crystal; symmetry; case; method; result
TiHfCuSn (Ti fraction 0.5); P63mc; random substitutional alloy; r²SCAN; average first-neighbour Hf–Sn interatomic distance 3.01 Å
Pd0.492Al0.508; Fm-3m; random substitutional alloy; r²SCAN; "⟨dNN(Pd–Pd)⟩ 2.88 Å; average first-neighbour Pd–Al interatomic distance 2.67 Å; ⟨dNN(Al–Al)⟩ 2.85 Å"
Ga0.733Ru0.267As; F-43m; random substitutional alloy; r²SCAN; "average first-neighbour Ga–As interatomic distance 2.46 Å; average first-neighbour Ru–As interatomic distance 2.37 Å"
AgAl(Te0.375S0.625)2; I-42d; random substitutional alloy; r2SCAN+rVV10; "average first-neighbour Ag–Te interatomic distance 2.77 Å; average first-neighbour Ag–S interatomic distance 2.59 Å; average first-neighbour Al–Te interatomic distance 2.59 Å; average first-neighbour Al–S interatomic distance 2.28 Å"
Mg0.875Cr0.125O; Fm-3m; random alloy; r²SCAN; "average first-neighbour Mg–O interatomic distance 2.11 Å; average first-neighbour Cr–O interatomic distance 2.16 Å"
Ca0.746La0.254; Fm-3m; random substitutional alloy; r²SCAN; "⟨dNN(Ca–Ca)⟩ 3.90 Å; average first-neighbour Ca–La interatomic distance 3.92 Å; ⟨dNN(La–La)⟩ 3.68 Å"
V0.233Ni0.767B; Cmcm; random substitutional alloy; r²SCAN; "average first-neighbour V–B interatomic distance 2.19 Å; average first-neighbour Ni–B interatomic distance 2.17 Å"
CaZn1.2Ni3.8; P6/mmm; random substitutional alloy; r²SCAN; "⟨dNN(Zn–Zn)⟩ 2.55 Å; average first-neighbour Zn–Ni interatomic distance 2.46 Å; ⟨dNN(Ni–Ni)⟩ 2.44 Å"